Computed values

Task: estimate the HISS result for a vacancy of Ga in beta-Ga2O3 (C2/m) (on the Ga site with 4 O neighbours at a mean 1.84 Å, net spin 1 μB at charge -2 and 0 μB at charge -3, in a metastable form at charge -3) (remark: one charge is never the lowest (negative U); an unsure charge correction; the host also self-traps holes; such values missed their lab check).
Answer: vertical emission energy for radiative capture of a hole by the defect in charge state -3 1.65 eV and Franck-Condon photoionization energy for hole release from charge -2 4.48 eV

Task: estimate the r2SCAN result for Zn on In's site in InGaZnO4 (P2/m) (with its cations ordered, on the In site with 6 O neighbours at a mean 2.19 Å, net spin 1 μB at charge 0 and 0 μB at charge -1, in a metastable form at charge -1) (remark: such energies were too low in their lab check).
Answer: vertical optical emission energy, conduction band to defect, charge 0 before capture 1.13 eV and Franck-Condon photoionization energy for hole release from charge 0 0.66 eV

Q: What does HISS give for a vacancy of Ga in wurtzite GaN (P63mc) (net spin 0 μB at charge +1 and 1 μB at charge 0, in a metastable form at charge 0) (remark: the spin is unsure; may be a broken-symmetry spin state; such values missed their lab check)?
A: The vertical optical emission energy, conduction band to defect, charge +1 before capture is 2.06 eV, the vertical photoionization energy for electron emission from charge state 0 is 3.51 eV, the vertical emission energy for radiative capture of a hole by the defect in charge state 0 is 0.55 eV and the Franck-Condon photoionization energy for hole release from charge +1 is 2.00 eV.

Task: estimate the HSE06 result for a Si vacancy paired with O at an interstitial site (Va$_{\mathrm{Si}}$–O$_{\mathrm{i}}$) in Si (elemental silicon) (overall spin moment 0 μB when the defect charge is 0, 1 μB when it is -1) (remark: such energies were too low in their lab check).
Answer: vertical optical emission energy, conduction band to defect, charge 0 before capture 0.09 eV, vertical photoionization energy for electron emission from charge state -1 0.41 eV, vertical emission energy for radiative capture of a hole by the defect in charge state -1 0.73 eV and Franck-Condon photoionization energy for hole release from charge 0 1.05 eV

Q: What does r2SCAN give for substitutional F on the O site paired with a vacant O site (F$_{\mathrm{O}}$–Va$_{\mathrm{O}}$) in baddeleyite-type hafnium(IV) oxide (at O sites with 3 Hf neighbors (average 2.08 Å) and 3 Hf neighbors (average 2.08 Å), spin moment 1 μB in the +2 charge state and 0 μB in the +1 charge state, with the +1 charge state in a metastable structure) (remark: the pair isn't bound at some charges; the host also self-traps holes; such energies were too low in their lab check)?
A: The vertical emission energy for radiative capture of a hole by the defect in charge state +1 is 2.17 eV and the Franck-Condon photoionization energy for hole release from charge +2 is 4.14 eV.

Task: estimate the HISS result for a vacant O site (Va$_{\mathrm{O}}$) in HfZrO$_4$ (hafnium zirconate) (Pc) (O position, neighbour shell 2 Hf + 2 Zr averaging 2.19 Å, spin moment 1 μB at q = +1, 0 μB at q = 0, metastable at q = +1) (remark: the host also self-traps holes; such values missed their lab check).
Answer: vertical emission energy for radiative capture of a hole by the defect in charge state 0 3.44 eV and Franck-Condon photoionization energy for hole release from charge +1 5.52 eV

Task: estimate the DD-r²SCAN result for a vacant In site (Va$_{\mathrm{In}}$) in cubic diindium trioxide (at the In site with 6 O neighbors (average distance 2.19 Å), spin moment 3 μB in the +2 charge state and 2 μB in the +1 charge state) (remark: the same atoms are lower as another defect; the spin is unsure; such values missed their lab check).
Answer: vertical optical emission energy, conduction band to defect, charge +2 before capture 1.21 eV and vertical photoionization energy for electron emission from charge state +1 3.44 eV

Q: What does DD-r²SCAN give for a vacant Si site (Va$_{\mathrm{Si}}$) in zircon-type hafnium(IV) silicate (total spin moment of 1 μB in the -3 charge state and 0 μB in the -4 charge state, with a metastable structure in the -4 charge state) (remark: one charge is never the lowest (negative U); such values missed their lab check)?
A: The vertical optical emission energy, conduction band to defect, charge -3 before capture is 2.87 eV, the vertical photoionization energy for electron emission from charge state -4 is 6.37 eV, the vertical emission energy for radiative capture of a hole by the defect in charge state -4 is 2.21 eV and the Franck-Condon photoionization energy for hole release from charge -3 is 5.72 eV.

Task: estimate the r2SCAN result for Au at an interstitial site (Au$_{\mathrm{i}}$) in quartz (silicon(IV) oxide) (P3$_2$21) (overall spin moment 0 μB when the defect charge is +1, 1 μB when it is 0) (remark: one charge is never the lowest (negative U); such energies were too low in their lab check).
Answer: vertical optical emission energy, conduction band to defect, charge +1 before capture 0.57 eV, vertical photoionization energy for electron emission from charge state 0 4.17 eV, vertical emission energy for radiative capture of a hole by the defect in charge state 0 2.44 eV and Franck-Condon photoionization energy for hole release from charge +1 6.04 eV

Q: What does HSE06 give for substitutional Cd on the Si site (Cd$_{\mathrm{Si}}$) in 4H-carborundum (at the h site of Si, total magnetic moment 2 μ_B for q = 0 and 1 μ_B for q = -1) (remark: such energies were too low in their lab check)?
A: The vertical optical emission energy, conduction band to defect, charge 0 before capture is 1.90 eV, the vertical photoionization energy for electron emission from charge state -1 is 2.49 eV, the vertical emission energy for radiative capture of a hole by the defect in charge state -1 is 0.65 eV and the Franck-Condon photoionization energy for hole release from charge 0 is 1.24 eV.

Q: What does DD-r²SCAN give for substitutional Sn on the Si site (Sn$_{\mathrm{Si}}$) in β-trisilicon tetranitride (overall spin moment 1 μB when the defect charge is -1, 0 μB when it is -2) (remark: one charge is never the lowest (negative U); it has rearranged away from the named sites; such values missed their lab check)?
A: The vertical optical emission energy, conduction band to defect, charge -1 before capture is 0.13 eV, the vertical photoionization energy for electron emission from charge state -2 is 4.29 eV, the vertical emission energy for radiative capture of a hole by the defect in charge state -2 is 2.66 eV and the Franck-Condon photoionization energy for hole release from charge -1 is 6.82 eV.

Task: estimate the r2SCAN result for H at an interstitial site (H$_{\mathrm{i}}$) in AlN (aluminium nitride) (overall spin moment 1 μB when the defect charge is 0, 0 μB when it is -1) (remark: one charge is never the lowest (negative U); such energies were too low in their lab check).
Answer: vertical optical emission energy, conduction band to defect, charge 0 before capture 1.72 eV, vertical photoionization energy for electron emission from charge state -1 4.10 eV, vertical emission energy for radiative capture of a hole by the defect in charge state -1 0.80 eV and Franck-Condon photoionization energy for hole release from charge 0 3.19 eV

Task: estimate the HSE06 result for substitutional Sb on the Si site paired with H at an interstitial site (Sb$_{\mathrm{Si}}$–H$_{\mathrm{i}}$) in zinc-blende SiGe (chemically ordered alloy, total spin moment of 0 μ_B in the +2 charge state and 1 μ_B in the +1 charge state, with the +1 state in a metastable geometry) (remark: one charge is never the lowest (negative U); the pair isn't bound at some charges; such energies were too low in their lab check).
Answer: vertical optical emission energy, conduction band to defect, charge +2 before capture 0.46 eV, vertical photoionization energy for electron emission from charge state +1 0.60 eV, vertical emission energy for radiative capture of a hole by the defect in charge state +1 0.49 eV and Franck-Condon photoionization energy for hole release from charge +2 0.63 eV

Q: What does HISS give for Au on In's site in zinc-blende InP (F-43m) (net spin 1 μB at charge -1 and 0 μB at charge -2) (remark: such values missed their lab check)?
A: The vertical optical emission energy, conduction band to defect, charge -1 before capture is 0.58 eV, the vertical photoionization energy for electron emission from charge state -2 is 0.90 eV, the vertical emission energy for radiative capture of a hole by the defect in charge state -2 is 0.83 eV and the Franck-Condon photoionization energy for hole release from charge -1 is 1.14 eV.

Task: estimate the DD-r²SCAN result for substitutional Te on the O site (Te$_{\mathrm{O}}$) in monoclinic zirconium(IV) oxide (at the O site with 4 Zr neighbors (average distance 2.21 Å), spin moment 0 μB in the +4 charge state and 1 μB in the +3 charge state) (remark: it has rearranged away from the named sites; one charge is never the lowest (negative U); an unsure charge correction; such values missed their lab check).
Answer: vertical optical emission energy, conduction band to defect, charge +4 before capture 1.27 eV and vertical photoionization energy for electron emission from charge state +3 4.22 eV

Task: estimate the HISS result for substitutional Ru on the Al site (Ru$_{\mathrm{Al}}$) in α-aluminum(III) oxide (R-3c) (overall spin moment 3 μB when the defect charge is +2, 2 μB when it is +1) (remark: such values missed their lab check).
Answer: vertical optical emission energy, conduction band to defect, charge +2 before capture 6.67 eV, vertical photoionization energy for electron emission from charge state +1 8.84 eV, vertical emission energy for radiative capture of a hole by the defect in charge state +1 0.60 eV and Franck-Condon photoionization energy for hole release from charge +2 2.77 eV